DFT results

When a neutral Cu-on-Sn antisite (site 1 of 2) in Au4CuSn3 [P-6m2] (32-atom cell, from the pure elements) is calculated with rev-vdW-DF2 (remark: doubtful: it includes the strain energy of another functional's geometry), the energy of formation is 0.2 eV.

When a neutral Ag-site vacancy in Ag2BaMg6 [P4/mmm, #123] (36-atom supercell, referenced to the pure elements) is calculated with optB88-vdW (remark: doubtful: it includes the strain energy of another functional's geometry), the energy of formation is 1.0 eV.

When a neutral Te antisite on the Zn site (site 3 of 3) in CdS2Te2Zn3 [Pm, #6] (32-atom supercell, referenced to the pure elements) is calculated with HSE06, the energy of formation is 3.4 eV.

We ran MS-PBEl on a neutral Pd-site vacancy in CuHf4Pd [P4/mmm, #123] (54-atom supercell, referenced to the pure elements) (remark: doubtful: it includes the strain energy of another functional's geometry) and found that its energy of formation is 2.4 eV.

We ran PET-OMAD-S (machine-learned potential) on a neutral Al-on-Ga antisite (site 4 of 4) in InGa4AlP6 [Pmm2] (24-atom cell, from the pure elements) and found that its energy of formation is -0.3 eV.

When a neutral P-site vacancy (site 6 of 6) in B5Ga2P6Sb [R3m, #160] (42-atom supercell, referenced to the pure elements) is calculated with r2SCAN, the energy of formation is 1.7 eV.

When a neutral Al antisite on the Cu site (next to 8 Cu) in Al2Cu5V [Pmmm, #47] (32-atom supercell, referenced to the pure elements) is calculated with LDA (remark: doubtful: it includes the strain energy of another functional's geometry), the energy of formation is -0.3 eV.

When a neutral Si-site vacancy (site 2 of 3) in ordered Sn0.375Ge0.25Si0.375 [P3m1, #156] (32-atom supercell, referenced to the pure elements) is calculated with PBEsol, the energy of formation is 1.0 eV.

When a neutral C antisite on the Ge site (site 2 of 7) in CGe7 [Imm2, #44] (32-site supercell, μ_C at the C-rich limit) is calculated with PBEsol+D3 (remark: doubtful: it includes the strain energy of another functional's geometry), the energy of formation is 2.7 eV.

When a neutral Ga-site vacancy (site 2 of 5) in Ga5InP6 [Pm, #6] (24-atom supercell, referenced to the pure elements) is calculated with r2SCAN, the energy of formation is 4.7 eV.

When a neutral Se-site vacancy (site 2 of 2) in GeSc4Se3 [I4/mmm, #139] (32-atom supercell, referenced to the pure elements) is calculated with N12 (remark: doubtful: it includes the strain energy of another functional's geometry), the energy of formation is 3.8 eV.

We ran PBEsol on a neutral Mg vacancy (site 1 of 2) in Mg3Ga [R-3m] (32-atom cell, Mg-rich) and found that its energy of formation is 0.6 eV.

We ran HSE06 on a neutral Zn-site vacancy (next to 1 Ca, 4 Ir and 5 Zn) in CaIr4Zn8 [I4/mmm, #139] (26-atom supercell, referenced to the pure elements) (remark: doubtful: it includes the strain energy of another functional's geometry) and found that its energy of formation is 1.3 eV.

We ran BEEF-vdW on a neutral Sr-site vacancy (12-fold site) in P2Pd5Sr2 [P4/mmm, #123] (36-atom supercell, referenced to the pure elements) (remark: doubtful: it includes the strain energy of another functional's geometry) and found that its energy of formation is 2.8 eV.

When a neutral Ge vacancy in LaZn2GaGe [P4/nmm] (40-atom cell, from the pure elements) is calculated with HSE06 (remark: doubtful: it includes the strain energy of another functional's geometry), the energy of formation is 1.5 eV.

When neutral H in an interstitial position in Fe2S2Tl [I4/mmm, #139] (25-atom supercell, referenced to the pure elements) is calculated with PET-OMat-S (machine-learned potential), the energy of formation is 0.8 eV.